compound	symmetry	case	theory	remark	result
RuCo4Ni	Amm2	-	PBEsol	-	atomic volume 11 A^3/atom
HfIr	P4/mmm	-	LDA	-	θ_D from the mean sound velocity 256.3 K
Sc5YN6	P4/mmm	-	PET-OMat-S+D3(BJ) (machine-learned potential)	-	bulk modulus B 192 GPa
TaIrCoZn	F-43m	-	BLYP	doubtful: it includes the strain energy of another functional's geometry	ΔE_f -0.3 eV atom⁻¹
In2Ga3As2Sb3	R3m	-	HSE06	-	theoretical energy band gap 0.0 eV
Au4Ag2Cd3	C2/m	-	rVV10	-	theoretical energy band gap 0.0 eV
Cr2Co3	I4/mmm	at 20 GPa	PBEsol	doubtful	spin polarization P close to the Fermi level -5.07 %
Na2LaScTe4	P2/m	-	HSE06	-	atomic volume 32 A^3/atom
Pd6SbTe2	I4mm	+1% biaxial strain in the (001) plane	r2SCAN	-	atomic volume 19 A^3/atom
Hg3Be2S5	R3m	-3% uniaxial strain along [0001]	r2SCAN	-	hole effective mass (harmonic mean over directions) 0.309 m_0; strain energy E_s 7.105 meV/atom; stress along the uniaxial loading direction (positive for tension) -3.466 GPa
CdHgZn3Se5	Imm2	+3% biaxial strain in the (001) plane, other dimensions held	r2SCAN	-	average distance from each atom to its closest neighbor 2.555 angstrom; shortest Cd nearest-neighbour distance 2.685 angstrom; longest Cd–neighbour distance in the first coordination sphere 2.685 angstrom
Sc5Co	C2/m	+1% biaxial strain in the (001) plane, other dimensions held	PBEsol	-	DOS near E_F (about ±0.2 eV) 1.319 states/eV per atom; strain energy E_s 1.889 meV/atom; direction-averaged in-plane stress σ_ip (positive for tension) 1.617 GPa
Pb2SnCd2Se5	I4mm	-	PBEsol	-	DOS near E_F (about ±0.2 eV) 0.149 states/eV per atom
In2CuVS4	Amm2	-	PBEsol	-	ΔE_f -0.4 eV atom⁻¹
Sc4ZrS	C2/c	at 2 GPa	PBEsol	-	atomic volume 21 A^3/atom
CdSb4Te7	P-3m1	-	r2SCAN+rVV10	-	atomic volume 32 A^3/atom
Fe5PtCoNi3	P4mm	-	PBEsol	-	magnetic moment 1.7 Bohr magnetons per atom
In2MnZnF6	Fm-3m	-	r2SCAN	-	ΔE_f -2.3 eV atom⁻¹
C6H2F4O2	P2_1/c	+2% biaxial strain in the (010) plane	HSE06+D3(BJ)	-	theoretical smallest direct gap 4.329 eV; strain energy E_s 0.819 meV/atom; direction-averaged in-plane stress σ_ip (positive for tension) 0.590 GPa
Pd7Al3	C2/m	-1.6% biaxial strain in the (010) plane	r2SCAN	-	longest Al–neighbour distance in the first coordination sphere 3.087 angstrom; ε_⊥ (normal to the (010) plane) 1.843 %
CoNiW2P4	P-3m1	at 3 GPa	LDA	-	DOS near E_F (about ±0.2 eV) 0.303 states/eV per atom
ordered Hg0.6Zn0.4S	R3m	-	HSE06	-	ΔE_f -0.5 eV atom⁻¹
Ta2VFe3	R-3m	+4.5% biaxial strain in the (0001) plane	PBEsol	-	a 5.086 angstrom; c-axis length 10.82 angstrom; D_calc 11.93 g/cm^3; average distance from each atom to its closest neighbor 2.434 angstrom; shortest V nearest-neighbour distance 2.326 angstrom; longest V–neighbour distance in the first coordination sphere 2.326 angstrom
MgCdS2	P3m1	-1% biaxial strain in the (10-10) plane	LDA	-	theoretical energy band gap 1.9 eV
ZrMnIr	Imma	+0.75% biaxial strain in the (001) plane	PBEsol	-	atomic volume 16 A^3/atom
AuGeSb	F-43m	+2% uniaxial strain along [110]	MS2	-	DOS near E_F (about ±0.2 eV) 0.259 states/eV per atom; average band velocity magnitude at E_F 7.643 10⁵ m/s; strain energy E_s 1.231 meV/atom; stress along the uniaxial loading direction (positive for tension) 1.056 GPa
AgNi3Cu2	P-3m1	-	PET-OMat-S (machine-learned potential)	-	frequency of the lowest Γ-point optical mode (negative values denote imaginary frequencies) 86.77 cm^-1
HfTi3CN2	P1	-2.4% uniaxial strain along [100]	vdW-DF	-	DOS near E_F (about ±0.4 eV) 0.357 states/eV per atom
MoCo3	R-3m	-	PBEsol	-	DOS near E_F (about ±0.4 eV) 0.941 states/eV per atom; spin polarization P close to the Fermi level -1.72 %; largest on-site spin moment 0.291 μ_B
TiMoN2	P6_3/mmc	-	vdW-DF-cx	doubtful: it includes the strain energy of another functional's geometry	ΔE_f -1.4 eV atom⁻¹
Li6Pb4TaNbN8	C2	on the lattice of Li6Ba4TaNbN8	HSE06	-	theoretical smallest direct gap 1.999 eV; median photon energy hν for optical transitions 5.049 eV
K3AlF6	Fm-3m	-	GLLB-SC	-	theoretical energy band gap 12.5 eV